Calculated properties

According to HSE06, YMoGa (P4/nmm) (remark: without LO-TO splitting) has a top zone-centre optical mode of 252 cm^-1.
According to optPBE-vdW, KAg2PTe4 (I-42m, No. 121) (remark: without LO-TO splitting) has a top zone-centre optical mode of 309 cm^-1.
According to HSE06, Sc2CuIn (P4/mmm, No. 123) (at 1 GPa) (remark: doubtful; without LO-TO splitting) has a top zone-centre optical mode of 228 cm^-1.
According to PET-OMAD-S (machine-learned potential), half-Heusler MgPtSb (F-43m, No. 216) (remark: without LO-TO splitting) has a top zone-centre optical mode of 239 cm^-1.